LAK run on HfZrTi₂N₄ (hafnium zirconium titanium nitride) [R3m], under 9 GPa finished: D(E) averaged from about 0.2 eV below to about 0.2 eV above E_F = 0.320 states/eV per atom
mBEEF run on HfZrTiSe₆ (hafnium zirconium titanium selenide) [Cm], at the lattice parameters of HfZrTiS₆ finished: D(E) averaged from about 0.2 eV below to about 0.2 eV above E_F = 0.114 states/eV per atom
DFT-PBEsol run on TbFe4Au [F-43m] finished: D(E) averaged from about 0.2 eV below to about 0.2 eV above E_F = 2.104 states/eV per atom, spin polarisation near the Fermi level = -78.41 %, highest spin moment of any atom = 5.805 μ_B
DFT-HSE06 run on Sc4Ag2InAl [R-3m] finished: D(E) averaged from about 0.2 eV below to about 0.2 eV above E_F = 0.431 states/eV per atom
HSEsol run on intermetallic Co₅Ni₃Pt₂ [Amm2] (remark: doubtful: the cells may be in different spin or electronic states, so their differences needn't come from the stated change) finished: D(E) averaged from about 0.2 eV below to about 0.2 eV above E_F = 0.304 states/eV per atom, spin polarisation near the Fermi level = -28.39 %, highest spin moment of any atom = 2.229 μ_B
HSE03 run on ErFeC₂ (erbium iron carbide) [Amm2] finished: D(E) averaged from about 0.2 eV below to about 0.2 eV above E_F = 0.281 states/eV per atom, spin polarisation near the Fermi level = -31.59 %, highest spin moment of any atom = 2.970 μ_B
DFT-r2SCAN run on Fe2CoPt [P-6m2] finished: D(E) averaged from about 0.2 eV below to about 0.2 eV above E_F = 0.911 states/eV per atom, average v_F = 2.855 10⁵ m/s, spin polarisation near the Fermi level = -68.67 %, highest spin moment of any atom = 2.989 μ_B
OFR2 run on B2 CoGa [Pm-3m], +1.5% biaxial strain in the (111) plane finished: D(E) averaged from about 0.2 eV below to about 0.2 eV above E_F = 0.696 states/eV per atom, average v_F = 2.537 10⁵ m/s, E(ε) − E(0) = 5.031 meV/atom, avg. in-plane stress (+ = tension) = 5.769 GPa
MS2 run on B1 CdO, (110) in-plane biaxial strain of +2% finished: D(E) averaged from about 0.2 eV below to about 0.2 eV above E_F = 0.193 states/eV per atom, average v_F = 2.157 10⁵ m/s, E(ε) − E(0) = 6.248 meV/atom, avg. in-plane stress (+ = tension) = 3.901 GPa
DFT-PBEsol run on Hf₃TiCr₂Si₄ (hafnium titanium chromium silicide) [Amm2], +1% uniaxial deformation along [100] finished: D(E) averaged from about 0.2 eV below to about 0.2 eV above E_F = 0.527 states/eV per atom, E(ε) − E(0) = 0.933 meV/atom, stress along the uniaxial loading direction (positive for tension) = 1.943 GPa
DFT-PBEsol run on intermetallic LaZn₄Ga₂ [Cmmm], under 10 GPa finished: D(E) averaged from about 0.2 eV below to about 0.2 eV above E_F = 0.276 states/eV per atom
TM run on intermetallic MoIrAu [P2₁/m] finished: D(E) averaged from about 0.2 eV below to about 0.2 eV above E_F = 0.624 states/eV per atom